Simulation summary

Q: What does HISS give for near-interface V_O, monoclinic HfO<sub>2</sub>(001) on amorphous SiO<sub>2</sub> (0.2 Å into the monoclinic HfO2 from interface 1) (remark: one site in one model; the defect moves or rebonds away from this site; the same calculation in HSE06 missed its lab check)?
A: The CTL (+2/0) relative to the m-HfO<sub>2</sub> VBM is 5.19 eV.